Simulation summary

RPBE gives Al/TaC(100) (single adatom, bare surface) (remark: the same calculation in r2SCAN+rVV10 missed its lab check on barriers) an E_a for hopping along the fast-diffusion direction of 0.373 eV.
HSE06 on r2SCAN geometries gives an O atom (bonded to 4 In; to 3 In without the defect; 3.81 Å from the defect) at an O vacancy (charge 0; the missing O was bonded to 4 In; nearest metals In at 2.0 Å, In at 2.1 Å, In at 2.5 Å, In at 2.7 Å and Ga at 3.4 Å) in a-InGaZnO (In:Ga:Zn = 4:1:1) (remark: such values missed their lab check; a learned potential made the glass) a NQCC C_Q for ¹⁷O of 3.32 MHz.
r2SCAN ΔSCF on r2SCAN+rVV10 geometries predicts that a surface N atom (bonded to 3 Ta, and to Ta of the adsorbate; 0.2 Å above the adsorbate-free surface's top heavy atom) beside the adsorbed product of the step N-TaCl4* + NH2 → N-TaCl3(NH2)* + Cl (earlier: TaCl5 binds at N-H and loses Cl as HCl) on θ-TaN(0001), with a full layer of NH in the places of the next N (coverage = 1.12/nm2) (remark: its lab check passed, but had no case like this; an idealized termination; the slab is probably too thin, so it may be 0.4 eV off; the product may have lower forms) has an E_B(N 1s) (E_F = 0, calibrated to one experimental line) of 396.57 eV, a N 1s binding energy shift relative to the substrate peak of -1.33 eV, an initial-state component of the N 1s binding energy shift with respect to the substrate line of -1.31 eV and a screening component of the substrate-referenced nitrogen 1s binding-energy shift of -0.02 eV.
PBE0-D3(BJ)/SMD//B3LYP-D4 with 12 explicit outer waters gives the protolytic equilibrium [Sc(C₂H₅O₇P₂)(H₂O)₄] ⇌ [Sc(C₂H₅O₇P₂)(OH)(H₂O)₃]⁻ + H⁺ in aqueous medium (ligand, in any protonation state: 1-hydroxyethane-1,1-diphosphonate) (remark: the same calculation in ωB97M-V/SMD missed its lab check; the method's mean absolute error on like measurements is 2.2 log units) an acid dissociation constant (pKa) at 25 °C of 1.3.
r²SCAN predicts that C at the coincidence-site interface joining Ru(0001) to TiN(001) (one solute per 1.01 nm² of interface, lattice-matched at 16:11 surface cells with a 4.3° twist, mismatch strain of 3.1% and -0.2% taken up by TiN) (remark: not checked against measurements; an idealized interface, with no sites tried inside the TiN) has a segregation energy from interstitial solution in bulk ruthenium to the energetically most favourable site (negative if bound) of -1.04 eV.
r²SCAN predicts that CdTe (F-43m) with Li replacing 1.56% of the Cd atoms (2.3×10²⁰ cm⁻³) (periodic dopant array, charge state q = 0, cell fixed to the undoped r2SCAN+rVV10 lattice, no SOC) (remark: not checked against measurements) has a VBM position above E_F of 0.079 eV and a conduction band edge energy measured from the Fermi level of 1.313 eV.
LAK on r2SCAN geometries gives an O atom (bonded to 2 In and 2 Zn; 3.73 Å from the defect) at interstitial H (charge +1; as a hydroxyl; nearest metals Zn at 2.3 Å, Zn at 2.3 Å, In at 2.5 Å, In at 2.6 Å and In at 2.7 Å) in indium zinc oxide (amorphous, 5 In per 1 Zn) (remark: such values missed their lab check; a learned potential made the glass) a NQCC C_Q for ¹⁷O of -1.44 MHz.
G0W0@ωB97X-D3(BJ)//ωB97X-D3(BJ) gives gaseous Ga(NHMe)3 (name: tris(methylamido)gallium) (remark: not checked against measurements) an E_B of occupied level 14 (numbered from the HOMO, degenerate levels grouped) of 27.0 eV.
LC-ωPBE-D3(BJ)/SMD//B3LYP-D4 gives the aqueous cleavage of the Si-H bond of SiH(SiH3)F-H (a cluster model of silicon) by HF2⁻ (3 further explicit waters, etchant at 1 mol/L, associative path) (remark: this method missed its lab check; the change with temperature is unreliable) a base-10 logarithm of the per-bond Eyring rate in s⁻¹ at 80 °C and an etchant concentration of 1 mol L⁻¹ of 3.1.
r²SCAN predicts that a Zn atom (with a share of the trapped electrons; neighbours O at 1.96, 2.04 and 2.07 Å; nearest metal Zn at 2.36 Å; 3.18 Å from the defect) at interstitial H (charge -1; as a hydroxyl; nearest metals Zn at 2.3 Å, In at 2.5 Å, Ga at 2.8 Å, In at 3.0 Å and Zn at 3.2 Å) in amorphous In-Ga-Zn oxide (In:Ga:Zn = 5:1:6) (remark: such values missed their lab check; a learned potential made the glass; it may ionize in a larger cell; metals trap two of the electrons, and in HSE06 such forms are almost never as stable as charge +1; includes a lasting rearrangement of the glass) has a ⁶⁷Zn quadrupole coupling C_Q (eQV_zz/h) of -19.3 MHz and an EFG asymmetry parameter η of 0.55.
PBE0-D3(BJ)//ωB97X-D3(BJ) gives the gas-phase protolysis NbH3Cl2 + H2 → NbH4Cl + HCl (remark: the same calculation in ωB97M-V missed its lab check on transition metals' reaction enthalpies) a heat of reaction ΔH at 298 K of 198.8 kJ mol⁻¹.
r²SCAN gives the Si_C–Mg_Si center in 4H-SiC (4H polytype, charge +3, Cs symmetry, local vibrational mode: the highest of 4, mainly a stretch of C-Si, in a phonon gap) a squared amplitude of the normalized mass-weighted eigenvector on a C atom 1.97 Å from the defect Si of 0.47, a fraction of the mode's kinetic energy localized on the defect's Si atom of 0.10, a squared amplitude of the normalized mass-weighted eigenvector on a C atom 1.88 Å from the defect Si of 0.04, a squared amplitude of the mode's normalized mass-weighted eigenvector on one Si atom 2.49 Å from the defect's Si of 0.03 and a squared amplitude of the normalized mass-weighted eigenvector on a Mg atom 2.38 Å from the defect Si of 0.03.
r2SCAN+rVV10 predicts that the band of the Si-O stretch of OH bonded to Si (mixed with the motion of the slab's own bonds; bend of OH bonded to Si; the higher in wavenumber of 2 such; 8 modes per cell) at the reacting site before the step O-MoOCl3* + H → O-MoOCl2* + HCl (earlier: MoOCl4 binds at O-H and loses Cl as HCl) on α-cristobalite SiO₂(101) with a single-silanol density of 4.9 nm⁻² (computational cell 1.6 nm² in area) (remark: such values missed their lab check in r2SCAN+rVV10) has a lowest harmonic normal-mode frequency within the band of 891 cm-1, a harmonic frequency ω of the band's highest-frequency mode of 988 cm-1, an ω_harm for an E-field along the surface normal of 971 cm-1 and a harmonic vibrational wavenumber for polarisation in the surface plane of 928 cm-1.
rev-vdW-DF2 gives an ordered monolayer of the carboxylic acid C13H26O2 (R-COOH → RCOO* + ½ H2, R = dodecyl) on pristine (111) facet of Ir (4.49 molecules/nm², 2 per cell) (remark: this kind of calculation missed its lab check) a SAM thickness (uncoated surface's top atom to molecules' top atom, H atoms excluded) of 14.8 Å.
r²SCAN gives decohesion at a (0001) layer of tantalum atoms substituting for ruthenium in Ru (P6₃/mmc, No. 194) (Γ_Ta = 5.26 nm⁻² (1 per 3 primitive 2D cells), cell charge q = 0, cut between atomic planes spaced by 2.13 Å, post-cleavage state with Ta on the geometry-optimized surface) a work function φ (of the face with Ta) of 4.92 eV.
RPBE//rev-vdW-DF2 predicts that the reaction cyclo[C(CH3)(NCH3)N(CH3)SiH2]* → SiH2C(CH3)(NCH3)2* on Ni/Si-terminated NiSi(010) (axes b < a < c) (remark: not checked against measurements; a bond is so stretched that an adsorbate may be little more than its pieces) has an energy change of the surface reaction, each species adsorbed on its own of -0.65 eV.
DFT-LDA gives a (001)-oriented rock-salt MgO/ZnO superlattice (3 and 1 cation planes in alternation, σ = 0 cell, space group P4/mmm, pc a ≤ b, monodomain, clamped, 0 K) (remark: not checked against measurements; r2SCAN+rVV10 misses the rise in permittivity seen in real (Be,Mg)O films) a ⟨ε_s⟩ of 11.9, a static dielectric constant along the stacking direction of 11.5, a static dielectric constant ε_0 in the a direction of 12.2, a static κ along the b axis of 12.2 and an ε_c(0) of 11.5.
ωB97M-V/SMD//B3LYP-D4 gives the aqueous cleavage of the Zn-Se bond of Zn(OH)(H2O)2-SeH (a cluster model of ZnSe) by HCl (3 further explicit waters, etchant at 1 mol/L, its parts already together, a path on which the metal first binds the new group) (remark: this method missed its lab check; the change with temperature is unreliable; the metal has fewer neighbors than in many solids, so may react far more easily than its film; the metal may hold too few waters; ωB97M-V's barriers on metals are below measured ones) a Gibbs free energy barrier at 80 °C (largest rise from the reactants or any preceding minimum) of 56.9 kJ mol⁻¹ and a log10 of the Eyring rate constant per bond (s⁻¹) at 80 °C and 1 M preassociated etchant of 4.4.
HSE06 on r2SCAN geometries gives substitutionally Si-doped MgZnO₂ (Pmc21, 12.5% of Mg sites, 2.6×10²¹ cm⁻³) (periodically doped ordered alloy, neutral impurities, r2SCAN cell parameters from before doping, excluding SOC) (remark: not checked against measurements) a height of the Fermi level above the conduction band bottom in the undoped crystal with the same free-electron density and a uniform neutralising background of 2.433 eV.
r2SCAN-D4//ωB97X-D3(BJ) (ωB97X-V for some structures) gives the oxidative addition reaction RuCl₂(CO)₂ + SiH₂Cl₂ → Ru(SiH₂Cl)Cl₃(CO)₂ in the gas phase (remark: the same calculation in ωB97M-V missed its lab check on transition metals' reaction enthalpies; a species has a lower, rearranged form; a species is a high-lying triplet, not what would really form) a heat of reaction ΔH at 298 K of 145.6 kJ mol⁻¹.
binary-encounter-Bethe (BEB) theory on G0W0 levels//ωB97X-D3(BJ) gives gaseous Hf(CF3)Cl3 (name: trichloro(trifluoromethyl)hafnium) (remark: not checked against measurements) an electron-impact total ionization cross section (TICS) at 100 eV of 18.0 Å², an electron-impact total ionization cross section (TICS) at 200 eV of 14.9 Å², an electron-impact total ionization cross section (TICS) at 500 eV of 9.05 Å² and an electron-impact total ionization cross section (TICS) at 1000 eV of 5.58 Å².
RPBE//rev-vdW-DF2 predicts that the step Si₃H₈* → SiH₃SiH₂SiH₂* + H* on EtCp-precovered CoSi(100) (Co/Si termination, 1.9 EtCp nm⁻²) (slab area 1.56 × 10⁻¹⁴ cm² per cell) (remark: not checked against measurements; it may split as it lands) has an energy change of the surface reaction, each species adsorbed on its own of -0.52 eV.
RPBE+D4 gives Mg diffusion along the coincidence interface of Cu(111) with two sheets of graphene (12:13 surface unit cell match, twist angle 16.1°, graphene strain -1.5% and -1.5%) (remark: the same calculation in r2SCAN missed its lab check; an idealized interface; its electronic state is unsure; its dispersion energy is unsure) a sum of migration energy along [-101] and any defect formation energy of 1.41 eV, a sum of migration energy along [1-21] and any defect formation energy of 1.41 eV, a minimum activation energy over directions, referenced to bulk diffusion of -0.93 eV and a minimum Q_gb plus segregation energy, relative to lattice diffusion of -2.01 eV.
r²SCAN predicts that an O atom (bonded to 1 In and 3 Zn; 3.90 Å from the defect) at an O vacancy holding one H (charge +1; as H on metal; the missing O was bonded to 1 In and 2 Zn; nearest metals Zn at 1.8 Å, In at 2.0 Å, Zn at 2.6 Å, Zn at 3.4 Å and Zn at 3.4 Å) in amorphous In-Ga-Zn oxide (In:Ga:Zn = 2:1:3) (remark: not checked against measurements; a learned potential made the glass; without the cell's charged background, about 0.2 eV higher per unit of positive charge; with the core hole its sign may differ) has an O 1s BE shift (initial state only) vs. mean O BE of the defect-free film of -0.46 eV and a change in the atom's initial-state O 1s binding energy on introducing the defect of -0.01 eV.
PBEsol on HSE06+D3(BJ) geometries gives a regular Sn-Al bond with added H (charge +1; 0.3 Å into the SnO from the interface; nearest its centre are Al at 1.3 Å, O at 1.7 Å and H at 1.8 Å) in a stack of a-Al₂O₃/SnO(001) (remark: atoms' shifts narrowly missed their lab check; one small model of the interface; the passivant doesn't stay bonded at the defect; the named bond stays whole, and another breaks) a defect-induced initial-state Al 2p core-level shift for one atom 1.3 Å from the defect center of 0.52 eV, a defect-induced initial-state O 1s core-level shift for one atom 1.7 Å from the defect center of 1.48 eV, a defect-induced initial-state Sn 3d core-level shift for one atom 1.9 Å from the defect center of 0.07 eV, a defect-induced initial-state O 1s core-level shift for one atom 2.4 Å from the defect center of 0.54 eV, a defect-induced initial-state O 1s core-level shift for one atom 2.8 Å from the defect center of 0.37 eV and a defect-induced O 1s core-level binding energy shift (initial-state approximation, single atom at 2.9 Å from the defect centre, lower-valued of 2 groups there) of 0.09 eV.
GGA-PBEsol predicts that wurtzite Al0.67Sc0.33N with As on 8.33% of the anion sites (stress-free, one quasi-random Al32Sc16N44As4 cell, uniform polarization reversal through the layered hexagonal structure) (remark: the same calculation in r2SCAN+rVV10 missed its lab check; real films switch at far lower fields) has a forward-switching intrinsic E_c, from the steepest gradient of the energy–polarization path of 21.1 MV/cm and a backward-switching intrinsic E_c, from the steepest gradient of the energy–polarization path of 21.9 MV/cm.
harmonic transition-state theory on rev-vdW-DF2 predicts that the reaction Hf(N(CH₃)₂)4(NH₃)* = Hf(N(CH₃)₂)4* + NH₃* on the HfN(100) surface terminated by Hf/N (remark: this method missed its lab check on barriers) has a log10 of the forward rate coefficient in s⁻¹ at 200 °C of 10.3, a log10 of the forward rate coefficient in s⁻¹ at 300 °C of 11.0, a log10 of the forward rate coefficient in s⁻¹ at 400 °C of 11.5 and a common logarithm of the rate constant of the back reaction in s⁻¹ per site, at 300 °C and unit coverages of 1.9.
LC-ωPBE-D3(BJ)/SMD//B3LYP-D4 predicts that the aqueous cleavage of the Si-O bond of Si(OH)3-OSi(CH3)3 (a cluster model of a silylated oxide or low-k film) by HF (3 further explicit waters, etchant at 1 mol/L, associative path) (remark: this method missed its lab check) has a reactant-complex free energy at 25 °C, referenced to the free reactants of 16.7 kJ mol⁻¹, a Gibbs energy change at 25 °C on going from the separated reactants to transition state 1 (Si-F formation accompanied by 2 H transfers) of 63.2 kJ mol⁻¹, a Gibbs free energy of the first intermediate (adduct) relative to the separated reactants at 25 °C of 56.2 kJ mol⁻¹, a relative free energy at 25 °C of the adduct formed as the second intermediate, with the sum of the isolated reactants set to zero of 38.2 kJ mol⁻¹, a Gibbs free energy of TS3 (Si-O bond cleavage) relative to the separated reactants at 25 °C of 47.7 kJ mol⁻¹ and a ΔG of the product complex vs. separated reactants (25 °C) of 19.3 kJ mol⁻¹.
optB88-vdW on rev-vdW-DF2 geometries predicts that an ordered monolayer of the alcohol C8H18O (R-OH → RO* + ½ H2, R = octyl) on pristine (111) facet of Rh (4.6 molecules/nm², 2 per cell) (remark: not checked against measurements; noisy by about 0.05 eV) has a φ (uncoated substrate) of 5.46 eV.
rev-vdW-DF2 gives SiH2(NEt2)2 adsorbed on bare Ta(110) (coverage 0.81 per nm², intact) (remark: the same calculation in r2SCAN+rVV10 missed its lab check; at best metastable, as a reacted form is lower in r2SCAN+rVV10) an electronic adsorption energy ΔE_ads, exothermic negative of -2.92 eV.
r2SCAN+rVV10 predicts that the polar Pca2₁ phase of HfO₂ with 6.25 cat.% Sn ((001) film, biaxial strain ε = 0%, one quasi-random cation arrangement in a Hf₃₀Sn₂O₆₄ cell) has an effective CN of Sn of 6.6, a mean bond length of tin atoms of 2.116 Å, an effective CN of Hf of 6.8, a mean bond length of hafnium atoms of 2.132 Å, an effective CN of O of 3.4 and a mean bond length of oxygen atoms of 2.129 Å.
r2SCAN+rVV10 on rev-vdW-DF2 geometries predicts that an ordered monolayer of the carboxylic acid C13H26O2 (R-COOH → RCOO* + H*, R = dodecyl, H* on a surface anion) on bare (10-10) surface of AlN (3.24 molecules/nm², 1 per cell) (remark: this kind of calculation missed its lab check; such changes were mostly too negative) has a change in work function after coating, taken as the vacuum-level step with band bending neglected of -1.51 eV.